{"compound": "Ga2 N1 P1", "space_group": "#164", "method": "LDA", "atomic volume [Å³ per atom]": 16.7}
{"compound": "Cs2NaCoF6", "space_group": "R-3m", "system": "-0.5% biaxial strain in the (0001) plane", "method": "PBEsol", "remark": "doubtful: the gap is so narrow that the bands may be crossed or inverted", "calculated E_gap [eV]": 0.04}
{"compound": "vanadium titanium niobium silicide (VTi₂NbSi₈)", "space_group": "#38", "method": "PBEsol", "ρ [g/cm³]": 4.655, "mean NN distance [Å]": 2.475, "lattice parameter a [Å]": 7.118, "lattice parameter b [Å]": 3.491, "unit-cell edge length c [Å]": 13.33, "average V-site bond length (10 nearest neighbors) [Å]": 2.617}
{"compound": "pyrochlore Pb₂Nb₂O₇", "method": "HSE06@PBE", "calculated E_gap [eV]": 2.57}
{"compound": "high quartz (SiO₂)", "system": "+0.5% uniaxial strain along [1-100]", "method": "AM05", "remark": "doubtful", "directionally averaged hole effective mass (harmonic mean) [m0]": 2.987}
{"compound": "L12 AuCu₃", "space_group": "#221", "method": "EAM (force field)", "remark": "without LO-TO splitting", "maximum zone-center phonon frequency (no LO-TO splitting) [cm⁻¹]": 223}
{"compound": "Al4 S1 Se2 Te1", "space_group": "#156", "system": "+1.5% shear strain between [1-100] and [0001]", "method": "r2SCAN+rVV10", "energy difference ΔE with respect to the unstrained lattice [meV/atom]": 0.147, "shear stress σs [GPa]": 0.123}
{"compound": "aluminum niobium carbide (Al₂NbC₃)", "space_group": "#71", "method": "PBE", "ρ [g/cm³]": 4.886, "mean NN distance [Å]": 2.154, "lattice parameter a [Å]": 3.093, "lattice parameter b [Å]": 4.445, "unit-cell edge length c [Å]": 9.042, "average Al-site bond length (6 nearest neighbors) [Å]": 2.174}
{"compound": "magnesium cadmium zinc oxide (MgCdZnO₃)", "space_group": "#44", "system": "+3% uniaxial strain along [100]", "method": "WC", "calculated minimum direct band gap [eV]": 0.733}
{"compound": "tin zinc oxide (Sn₃ZnO₄)", "space_group": "#12", "method": "LDA", "atomic volume [Å³ per atom]": 16.9}
{"compound": "Zn10SSe8Te", "space_group": "Cm", "system": "-2% biaxial strain in the (001) plane", "method": "PBE+D3(BJ)", "remark": "doubtful", "directionally averaged hole effective mass (harmonic mean) [m0]": 0.317}
{"compound": "Br2 Co1 Cr1 S2", "system": "sheet", "method": "revPBE", "remark": "doubtful", "density of states N(E) averaged over approximately EF ± 0.2 eV [states/eV per atom]": 0.195, "spin polarisation in the vicinity of the Fermi level [%]": 46.53}
{"compound": "CsCl-type NiAl", "system": "-2% uniaxial strain along [110]", "method": "r2SCAN+rVV10", "density of states N(E) averaged over approximately EF ± 0.2 eV [states/eV per atom]": 0.411, "average electron speed at the Fermi level [10⁵ m/s]": 7.081}
{"compound": "Hf3TaTi2N6", "space_group": "C2/m", "method": "PBEsol", "calculated E_gap [eV]": 0.00}
{"compound": "Au2 Cl3 Cs2 I3", "space_group": "#42", "system": "-1.2% uniaxial strain along [001]", "method": "PBE", "calculated minimum direct band gap [eV]": 0.701}
{"compound": "intermetallic NbW₂Mo", "space_group": "#10", "method": "PBEsol", "density of states N(E) averaged over approximately EF ± 0.2 eV [states/eV per atom]": 0.421, "average electron speed at the Fermi level [10⁵ m/s]": 7.721}
{"compound": "4H-ZnSe", "method": "PBEsol", "lattice parameter a [Å]": 3.984, "unit-cell edge length c [Å]": 13.05, "ρ [g/cm³]": 5.348, "mean NN distance [Å]": 2.440, "minimum distance from Se to its nearest neighbors [Å]": 2.440, "first-shell Se bond distance (max.) [Å]": 2.447, "experimental value": "ZnSe (phase not stated): density 5.28 g/cm³ (4 K)"}
{"compound": "yttrium aluminum gallium nitride (YAl₂GaN₄)", "space_group": "#65", "system": "+4.5% biaxial strain in the (010) plane, other dimensions held", "method": "PBE", "directionally averaged hole effective mass (harmonic mean) [m0]": 0.666, "energy difference ΔE with respect to the unstrained lattice [meV/atom]": 45.15, "half-trace of the in-plane stress tensor (compression negative) [GPa]": 13.50}
{"compound": "tantalum titanium carbide (Ta₂TiC₃)", "space_group": "#164", "method": "PBE", "calculated E_gap [eV]": 0.00}
{"compound": "rhombohedral PrAlO₃", "method": "PBEsol", "largest atomic spin magnetic moment [Bohr magnetons]": 1.893}
{"compound": "intermetallic Mn₂FePd", "space_group": "#123", "method": "PBE", "Fermi-level density of states [states/eV per atom]": 0.695, "average electron speed at the Fermi level [10⁵ m/s]": 2.828, "spin polarisation in the vicinity of the Fermi level [%]": 48.00, "largest atomic spin magnetic moment [Bohr magnetons]": 3.158}
{"compound": "Ge1 O4 Sn1", "space_group": "#65", "system": "+4.5% uniaxial strain along [100]", "method": "PBEsol", "lattice parameter a [Å]": 6.741, "lattice parameter b [Å]": 6.599, "unit-cell edge length c [Å]": 3.003, "ρ [g/cm³]": 6.348, "mean NN distance [Å]": 1.961, "average transverse strain [%]": -0.649}
{"compound": "fluorite-type CoSi₂", "space_group": "#225", "method": "r2SCAN", "lattice parameter a [Å]": 5.314, "ρ [g/cm³]": 5.096, "mean NN distance [Å]": 2.301, "minimum distance from Co to its nearest neighbors [Å]": 2.301, "first-shell Co bond distance (max.) [Å]": 2.301, "experimental value": "a = 5.356 Å (CaF2 structure, 298 K), density 4.9 g/cm³ (cubic, 298 K)"}
{"compound": "Ag1 P2 Se6 Ta1", "space_group": "#5", "method": "r2SCAN+rVV10", "remark": "doubtful: it includes the strain energy of another functional's geometry", "formation enthalpy [eV/atom]": -0.25}
{"compound": "orthorhombic SiS₂", "space_group": "#72", "method": "LDA", "CBM effective mass [m0]": 0.87}
{"compound": "Sn2HfRuO6", "space_group": "P4/mmm", "system": "on the lattice of Sn2HfZrO6", "method": "HSE06", "calculated E_gap [eV]": 0.00}
{"compound": "intermetallic RuCuAl₄", "space_group": "#129", "system": "+2% biaxial strain in the (001) plane", "method": "PW91", "density of states N(E) averaged over approximately EF ± 0.4 eV [states/eV per atom]": 0.429, "energy difference ΔE with respect to the unstrained lattice [meV/atom]": 6.659, "half-trace of the in-plane stress tensor (compression negative) [GPa]": 3.288}
{"compound": "Ge1 O8 Sn2 Ti1", "space_group": "#35", "method": "PBE", "formation enthalpy [eV/atom]": -1.97}
{"compound": "intermetallic Au₃In", "space_group": "#187", "method": "LDA", "remark": "doubtful", "average electron speed at the Fermi level [10⁵ m/s]": 10.56}
{"compound": "intermetallic Ir₃Rh", "space_group": "#12", "system": "+2.25% shear strain between [100] and [010]", "method": "r2SCAN", "density of states N(E) averaged over approximately EF ± 0.2 eV [states/eV per atom]": 0.925}
{"compound": "hafnium molybdenum silicide (HfMoSi)", "space_group": "#62", "method": "LAK", "remark": "doubtful: it includes the strain energy of another functional's geometry", "formation enthalpy [eV/atom]": -0.71}
{"compound": "C1 Ge2 Si3", "space_group": "#44", "system": "-2% uniaxial strain along [010]", "method": "PBE", "lattice parameter a [Å]": 3.639, "lattice parameter b [Å]": 10.81, "unit-cell edge length c [Å]": 5.252, "ρ [g/cm³]": 3.883, "mean NN distance [Å]": 2.088, "minimum distance from Ge to its nearest neighbors [Å]": 2.371}